Calculated properties

crystal; system; functional; remark; result
Mn diffusion along the Σ17 (410)[001] symmetric tilt grain boundary in fcc Cu; -; RPBE; the same calculation in r2SCAN missed its lab check; "relative stability of substitutional Mn (energy above the lowest-energy Mn state there) 0.00 eV; energy difference between the substitutional Mn–vacancy pair on Cu sites and the most stable state of Mn there 0.34 eV; Mn interstitial(cy) energy relative to the Mn ground-state configuration there 0.29 eV"
bare GaSb(110); etch step Br2(g) → 2 Br (each on 1 Ga) (Br2 breaking its Br-Br bond), 1.58 nm² cell; r²SCAN+rVV10; -; ZPE correction to the reaction energy (separated reactants → product) 0.01 eV
clean Si0.75Ge0.25(001)-(2×1), coherently strained to the Si lattice constant (−1.0%); reaction Te (adatom) + Si (top layer) → Te (top layer) + Si (adatom) (an adatom's exchange into the top layer), 2.36 nm² supercell; r²SCAN+rVV10; "a bare dimer is flat rather than buckled in some state; one random arrangement of the alloy"; "zero-point-energy correction to Ea (intermediate as reference) -0.04 eV; zero-point vibrational energy (ZPVE) correction to the reaction energy -0.03 eV"
outward diffusion of H at the Mo(100) surface; the most weakly bound atom of an adsorbed layer of 10.1 H atoms/nm² (8 per cell), with the others left on the surface, from its most stable site 2.15 to 4.3 Å deep to that up to 2.15 Å deep, no tunneling; r²SCAN+rVV10 + harmonic transition-state theory on rescaled rev-vdW-DF2 geometries and vibrations; not checked against measurements; "log10 k (k in s⁻¹) at 200 °C 10.9; log10 k (k in s⁻¹) at 300 °C 11.4; log10 k (k in s⁻¹) at 400 °C 11.7"